- SrIrTeO6 in #149: r2SCAN mean phonon frequency ⟨ω⟩ for Sr atoms 128 cm-1, mean phonon frequency ⟨ω⟩ for Ir atoms 194 cm-1, mean phonon frequency ⟨ω⟩ for Te atoms 243 cm-1, mean phonon frequency ⟨ω⟩ for O atoms 455 cm-1
- La2Pd2AsPO2 in P4mm: r2SCAN mean phonon frequency ⟨ω⟩ for La atoms 126 cm-1, mean phonon frequency ⟨ω⟩ for Pd atoms 112 cm-1, mean phonon frequency ⟨ω⟩ for As atoms 152 cm-1, mean phonon frequency ⟨ω⟩ for P atoms 245 cm-1, mean phonon frequency ⟨ω⟩ for O atoms 347 cm-1
- Li2SeO4·H2O in #4: r2SCAN mean phonon frequency ⟨ω⟩ for Li atoms 418 cm-1, mean phonon frequency ⟨ω⟩ for H atoms 1683 cm-1, mean phonon frequency ⟨ω⟩ for Se atoms 335 cm-1, mean phonon frequency ⟨ω⟩ for O atoms 433 cm-1
- Nb10Ga6C in #162: r2SCAN mean phonon frequency ⟨ω⟩ for Nb atoms 180 cm-1, mean phonon frequency ⟨ω⟩ for Ga atoms 193 cm-1, mean phonon frequency ⟨ω⟩ for C atoms 513 cm-1
- K2Pb(OH)6 (potassium hexahydroxyplumbate) in #148: r2SCAN mean phonon frequency ⟨ω⟩ for K atoms 119 cm-1, mean phonon frequency ⟨ω⟩ for Pb atoms 124 cm-1, mean phonon frequency ⟨ω⟩ for O atoms 356 cm-1, mean phonon frequency ⟨ω⟩ for H atoms 1672 cm-1
- KBS2 in R-3c: r2SCAN mean phonon frequency ⟨ω⟩ for K atoms 103 cm-1, mean phonon frequency ⟨ω⟩ for B atoms 642 cm-1, mean phonon frequency ⟨ω⟩ for S atoms 244 cm-1
- CuPt-type InGaAs2: r2SCAN+rVV10 ⟨ωph⟩ 162 cm-1, θD (from mean phonon frequency) 311 K, largest phonon band gap 0 cm-1, zero-point vibrational energy (ZPVE) 30.2 meV per atom, isochoric specific heat capacity (298 K) 0.281 J g⁻¹ K⁻¹
- CaLa2PtO6 in #14: r2SCAN mean phonon frequency ⟨ω⟩ for Ca atoms 272 cm-1, mean phonon frequency ⟨ω⟩ for La atoms 125 cm-1, mean phonon frequency ⟨ω⟩ for Pt atoms 194 cm-1, mean phonon frequency ⟨ω⟩ for O atoms 394 cm-1
- α-PtO2 in P-3m1: r2SCAN+rVV10 mean phonon frequency ⟨ω⟩ for Pt atoms 205 cm-1, mean phonon frequency ⟨ω⟩ for O atoms 542 cm-1
- Ni4GeSi3 in P21/m: r2SCAN mean phonon frequency ⟨ω⟩ for Ni atoms 207 cm-1, mean phonon frequency ⟨ω⟩ for Ge atoms 190 cm-1, mean phonon frequency ⟨ω⟩ for Si atoms 305 cm-1
- α-trimagnesium diantimonide: r2SCAN+rVV10 mean phonon frequency ⟨ω⟩ for Mg atoms 191 cm-1, mean phonon frequency ⟨ω⟩ for Sb atoms 101 cm-1
- Be2Si2As3P in #5: r2SCAN mean phonon frequency ⟨ω⟩ for Be atoms 494 cm-1, mean phonon frequency ⟨ω⟩ for Si atoms 357 cm-1, mean phonon frequency ⟨ω⟩ for As atoms 188 cm-1, mean phonon frequency ⟨ω⟩ for P atoms 314 cm-1
- Sr4PBr5 in #12: r2SCAN+rVV10 mean phonon frequency ⟨ω⟩ for Sr atoms 114 cm-1, mean phonon frequency ⟨ω⟩ for P atoms 225 cm-1, mean phonon frequency ⟨ω⟩ for Br atoms 89 cm-1
- CaB4O6F2 in P-1: r2SCAN mean phonon frequency ⟨ω⟩ for Ca atoms 203 cm-1, mean phonon frequency ⟨ω⟩ for B atoms 908 cm-1, mean phonon frequency ⟨ω⟩ for O atoms 590 cm-1, mean phonon frequency ⟨ω⟩ for F atoms 322 cm-1
- Zn5TeSe4 in #160: r2SCAN mean phonon frequency ⟨ω⟩ for Zn atoms 145 cm-1, mean phonon frequency ⟨ω⟩ for Te atoms 124 cm-1, mean phonon frequency ⟨ω⟩ for Se atoms 156 cm-1
- perovskite YRuO3: r2SCAN mean phonon frequency ⟨ω⟩ for Y atoms 176 cm-1, mean phonon frequency ⟨ω⟩ for Ru atoms 234 cm-1, mean phonon frequency ⟨ω⟩ for O atoms 442 cm-1
- Ca3SeO6 in #148: r2SCAN mean phonon frequency ⟨ω⟩ for Ca atoms 243 cm-1, mean phonon frequency ⟨ω⟩ for Se atoms 320 cm-1, mean phonon frequency ⟨ω⟩ for O atoms 438 cm-1
- SnVO2 in C2/m: r2SCAN+U ⟨ωph⟩ 295 cm-1, θD (from mean phonon frequency) 566 K, largest phonon band gap 0 cm-1, zero-point vibrational energy (ZPVE) 54.9 meV per atom, isochoric specific heat capacity (298 K) 0.408 J g⁻¹ K⁻¹
- RbAgZrSeS2 in P21/m: r2SCAN+rVV10 mean phonon frequency ⟨ω⟩ for Rb atoms 76 cm-1, mean phonon frequency ⟨ω⟩ for Ag atoms 95 cm-1, mean phonon frequency ⟨ω⟩ for Zr atoms 153 cm-1, mean phonon frequency ⟨ω⟩ for Se atoms 137 cm-1, mean phonon frequency ⟨ω⟩ for S atoms 240 cm-1
- ZnS2O6·6H2O in P-1: r2SCAN+rVV10 mean phonon frequency ⟨ω⟩ for Zn atoms 161 cm-1, mean phonon frequency ⟨ω⟩ for H atoms 1682 cm-1, mean phonon frequency ⟨ω⟩ for S atoms 637 cm-1, mean phonon frequency ⟨ω⟩ for O atoms 435 cm-1
- TiCu2 in #63: r2SCAN mean phonon frequency ⟨ω⟩ for Ti atoms 222 cm-1, mean phonon frequency ⟨ω⟩ for Cu atoms 164 cm-1
- wurtzite zinc(II) oxide: r2SCAN mean phonon frequency ⟨ω⟩ for Zn atoms 185 cm-1, mean phonon frequency ⟨ω⟩ for O atoms 451 cm-1
- Fe2HfGe in #225: r2SCAN mean phonon frequency ⟨ω⟩ for Fe atoms 243 cm-1, mean phonon frequency ⟨ω⟩ for Hf atoms 154 cm-1, mean phonon frequency ⟨ω⟩ for Ge atoms 191 cm-1
- RbScO2 in #194: r2SCAN mean phonon frequency ⟨ω⟩ for Rb atoms 119 cm-1, mean phonon frequency ⟨ω⟩ for Sc atoms 267 cm-1, mean phonon frequency ⟨ω⟩ for O atoms 377 cm-1